Simulation summary

With DFT-r2SCAN, we obtain for an O atom (bonded to 1 Ga and 3 Zn; 2.88 Å from the defect) at interstitial H (charge -1; as H on metal; nearest metals Zn at 1.7 Å, Zn at 1.8 Å, Zn at 3.5 Å, Ga at 3.6 Å and In at 3.7 Å) in underdense amorphous InGaZnO4 of density 5.24 g/cm³ (remark: such values missed their lab check; a learned potential made the glass; usually not the lowest form at this charge; includes a lasting rearrangement of the glass) an oxygen-17 quadrupolar coupling C_Q of 3.38 MHz and an asymmetry parameter of the nuclear quadrupole interaction of 0.60.
Calculations on the 43° asymmetrical (-5 -3 4)//(0 -1 3) grain boundary of CuAl2 (θ phase) with PBEsol + Landauer transport (remark: the same calculation in r2SCAN missed its lab check on pure metals' clean boundaries) yield a specific resistance of 0.786 fΩ m², a mean reflection coefficient for electrons arriving from the (-5 -3 4) grain of 42.4 %, a mean reflection coefficient for electrons arriving from the (0 -1 3) grain of 48.0 % and a ballistic Landauer conductance per unit area of 0.5746 ×10¹⁵ S/m².